{"formula": "LaZr₈", "sg": "#139", "xc": "DFT-r2SCAN", "interband imaginary permittivity ε″ at 3 eV": 16, "interband imaginary permittivity ε″ at 5 eV": 6.2}
{"formula": "A15 GaMo₃", "xc": "DFT-r2SCAN", "interband imaginary permittivity ε″ at 3 eV": 26, "interband imaginary permittivity ε″ at 5 eV": 12}